DFT results

r2SCAN run on amorphous InGaO_x (In/Ga = 1/1), Ga atom (bonded to 5 O; 2.73 Å from the defect) at interstitial H (charge -1; as H on metal; nearest metals In at 1.7 Å, Ga at 2.7 Å, In at 2.8 Å, Ga at 2.8 Å and Ga at 3.4 Å) (remark: such values missed their lab check; a learned potential made the glass; usually not the lowest form at this charge) finished: quadrupole coupling C_Q of ⁷¹Ga = 16.0 MHz, field-gradient asymmetry η = 0.27
r²SCAN+rVV10 run on an uncharged 180° domain wall in an SnS-type monolayer of GeSe, at +4% strain along the armchair axis with the other axis held, started on a row with an upper metal, two walls per 6 cells (remark: not checked against measurements; the wall may be at a saddle, and functionals differ widely) finished: wall energy (negative if stripes are preferred) = 203.43 meV/Å, peak polar displacement between the walls as a share of the uniform layer's = 1.07
HSE06 at r²SCAN's lattice run on A-type lanthanum sesquioxide, defect pair of a substitutional Al impurity at the La site and a substitutional N impurity at the O site, charge -1, at a 4-fold site of O, C1 but nearly Cs symmetry, local vibrational mode: the highest of 4, shared by the defect's Al and N (remark: its lab check passed, but had no case like this) finished: harmonic wavenumber = 702 cm-1
r²SCAN+rVV10 run on Ti-doped polar orthorhombic Hf0.5Zr0.5O2 (Pca2₁) with Ti on 12.5% of cation sites, (001) film at -2% biaxial strain, one quasi-random Hf14Zr14Ti4O64 cell, single domain, axis 1 the long one and 3 along the polarization as counted from fluorite (remark: not checked against measurements) finished: piezoelectric constant e33 = -0.89 C/m², piezoelectric constant e31 = -1.47 C/m², piezoelectric constant e32 = -2.06 C/m², piezoelectric constant e15 = -0.19 C/m², piezoelectric constant e24 = 0.93 C/m²